Calculated properties

At the r2SCAN level, an O atom (neighbours Ga at 1.78 Å (which has 4 O), Ga at 1.79 Å (4 O); 3.12 Å from the defect) at an O vacancy (charge +2; the missing O was bonded to 2 In and 1 Ga; nearest metals In at 2.2 Å, In at 2.3 Å, Ga at 2.8 Å, Ga at 3.3 Å and Ga at 3.5 Å) in indium gallium oxide (amorphous, 1 In per 2 Ga) (remark: such values missed their lab check; a learned potential made the glass; includes a lasting rearrangement of the glass) shows a ¹⁷O quadrupolar coupling constant C_Q of -5.77 MHz and a η (EFG) of 0.67.
According to LAK on r2SCAN geometries, an O atom (bonded to 3 Ga; 2.95 Å from the defect) at interstitial H (charge +1; as a hydroxyl; nearest metals Ga at 2.4 Å, Ga at 2.4 Å, Ga at 2.6 Å, Ga at 2.7 Å and Ga at 3.4 Å) in am-Ga2O3 (remark: such values missed their lab check; a learned potential made the glass) has a ¹⁷O quadrupolar coupling constant C_Q of 5.83 MHz.
At the r2SCAN ΔSCF level, a nearest-neighbor Ca_Al–V_O pair in alpha-Al2O3 (charge -1, atom: Al with 5 O at 1.85 to 2.02 Å, 1.8 Å from the defect) (remark: such values missed their lab check, which had only other elements) shows an Al 2p binding energy shift with respect to the pristine bulk of -1.32 eV, an initial-state contribution to the Al 2p core-level shift relative to the perfect crystal of -0.68 eV and a final-state term of the Al 2p CLS (referenced to the defect-free bulk) of -0.64 eV.
According to r2SCAN, vacancy-mediated migration of potassium in hexagonal zirconium boride (ZrB2) (space group #191) (occupying the Zr lattice site, associated with a missing Zr atom) (remark: not checked against measurements; may not be converged with the cell's size) has a solute–vacancy binding enthalpy at 0 K (positive when the pair is bound) of -0.36 eV.
According to HSE06, a nearest-neighbor Li_Ga–H_i pair in wurtzite GaN (ground-state configuration in each charge state) (remark: not checked against measurements) has a defect relaxation volume in charge state +1 at EF = E_VBM of 6.4 Å^3, a ΔV_rel (q = +1, EF = EC) of 12.5 Å^3, a sensitivity of the defect formation energy to biaxial tensile strain in the (001) plane, charge state +1, electron chemical potential at the VBM of -131 meV/%, a rate of change of the formation energy with uniaxial-stress tensile strain along [100], q = +1, Fermi energy at the valence band edge, lowest value over orientations of -49 meV/% and a maximum strain derivative of the defect formation energy over orientations, uniaxial tension along [100], charge state +1, Fermi level at the VBM of -42 meV/%.
According to r2SCAN, a Ga atom (bonded to 4 O; 3.69 Å from the defect) at an O vacancy (charge 0; the missing O was bonded to 3 Ga; nearest metals Ga at 1.4 Å, Ga at 1.6 Å, Ga at 2.6 Å, Ga at 3.3 Å and Ga at 3.3 Å) in amorphous Ga-Zn oxide (Ga:Zn = 5:1) (remark: such values missed their lab check; a learned potential made the glass; includes a lasting rearrangement of the glass) has a ⁷¹Ga quadrupole coupling C_Q (eQV_zz/h) of -17.3 MHz and a η (EFG) of 0.59.
According to RPBE ΔSCF on r2SCAN+rVV10 geometries, an N atom (bonded to 2 C and Hf; N-C 1.40 to 1.46 Å, N-Hf 2.11 Å; one of 3 alike) of intact adsorbed Hf(NEt2)4 on Ru(0001)-p(2×2)-O (θ = 1/4, hcp sites) (at a coverage of 0.57/nm²) (remark: not checked against measurements) has a core-level N 1s binding-energy shift (relative to N bonded to 2 C and Hf in gaseous Hf(NEt2)4, after adding the adsorbate-free surface's work function) of -0.17 eV.
At the r2SCAN on HSE06 geometries level, the point defect Hg_Si in β-Si3N4 (charge 0, spin 1, about Cs symmetry, nucleus: N with 2 Si at 1.65 to 1.67 Å and 1 Hg at 2.04 Å, 3.45 Å from the atom with the most spin, mean of 2 alike) shows a CQ(¹⁴N) of -2.04 MHz and a Voronoi atomic spin population ρ of 0.094 electrons.
According to r2SCAN, a nearest-neighbor C_Si–O_C pair in 4H-SiC (space group #186) (4H polytype, charge +1, Cs symmetry, atom: the defect's O, with 3 Si as neighbours) has an on-site force constant along the stiffest axis (all other atoms fixed) of 15.9 eV/Å², a self-force constant along the middle principal axis with the rest of the lattice frozen of 15.4 eV/Å² and a self-force constant along the softest principal axis with the rest of the lattice frozen of 9.69 eV/Å².
At the RPBE level, the isolated Zr adatom on Rh(111) at an A step (square microfacet) shows an energy change on moving from the terrace to the foot of the step of -0.936 eV.
According to r2SCAN molecular dynamics, one impact of a neutral 5 eV H atom on bare MgO(100) surface (normally incident, impact parameters 1.09 Å (O, at the top) and 1.11 Å (Mg, at the top), 0 K, depth zero at the highest host atom, positive inward, negative outward) (remark: the total energy wasn't well conserved; one trajectory, not a mean) has a projectile KE after 0.3 fs of 5.05 eV, a projectile KE after 2.3 fs of 5.13 eV, a projectile KE after 4.3 fs of 5.21 eV, a projectile KE after 6.3 fs of 4.83 eV, a projectile KE after 8.6 fs of 3.01 eV and a projectile KE after 11.4 fs of 1.45 eV.
At the r2SCAN level, monoclinic ZrO2 (P21/c) with Mg on 3.12% of its metal sites, 1.56% of its O sites vacant as charge compensation and an extra 3.12% vacant without it (zero stress, one Zr31MgO61 special quasirandom structure (SQS)) (remark: not checked against measurements) shows an energy above the polar orthorhombic phase (Pca2_1) of -41.4 meV per formula unit.
According to HSE06, a nearest-neighbor C_N–Hf_Al pair in wurtzite AlN (charge -1, spin 1/2, about Cs symmetry, nucleus: C with 3 Al at 1.90 to 1.91 Å and 1 Hf at 2.05 Å, part of the defect, 2.05 Å from the atom with the most spin) has a Voronoi atomic spin population ρ of 0.019 electrons and a net s-electron spin within the atom's projector augmented-wave sphere of 0.001 electrons.
At the DD-r2SCAN level, a nearest-neighbor Al_Si–Sn_Si pair in Si-I (net magnetization 1 μB (q = 0), 0 μB (q = -1)) (remark: the pair isn't bound at some charges; such values missed their lab check) shows an effective phonon frequency ħΩ for charge state 0 in the 0/-1 configuration coordinate diagram of 23 meV, a structural relaxation energy of the q = -1 state from the atomic positions of the q = 0 state of 0.13 eV, a Huang–Rhys factor for lattice relaxation after the charge-state change 0 → -1, evaluated in charge state -1 of 4.6, an effective phonon frequency ħΩ for charge state -1 in the 0/-1 configuration coordinate diagram of 28 meV and a FWHM at 0 K of the luminescence from electron capture by a centre of charge 0 of 0.15 eV.
According to LC-ωPBE-D3(BJ)/SMD//B3LYP-D4, OH⁻-induced splitting of Zr(OH)3-OZr(OH)3 (ZrO2 model cluster) at its Zr–O bond under aqueous conditions (without additional explicit water molecules, etchant 1 mol L⁻¹, hydrolysis route) (remark: this method missed its lab check; the metal has fewer neighbors than in many solids, so may react far more easily than its film; the metal may hold too few waters; with so few waters the barrier may be far off; ωB97M-V's barriers on metals are below measured ones; forms with a further bridge, which can be much lower, were left out) has a Gibbs free energy barrier at 25 °C (largest rise from the reactants or any preceding minimum) of 82.3 kJ mol⁻¹ and a common logarithm of the transition-state theory (TST) rate per bond per second in 1 molar etchant at 25 °C of -1.6.
At the B3LYP-D4/C-PCM level, the first transition state in the aqueous cleavage of the Sn-O bond of Sn(CH3)(OH)2-OSn(OH)2CH3 (a cluster model of a tin-oxo resist) by H3PO4 (3 further explicit waters, etchant at 1 mol/L, a path on which the metal first binds the new group; at this point: Sn-O forms) shows an interatomic distance r(Sn-O) for the bond to the departing group of 2.139 Å, an imag. freq. (abs. value) of 35 cm⁻¹, a bond-forming Sn–O distance of 3.040 Å and an angle between the forming bond and the leaving-group bond of 58 degrees.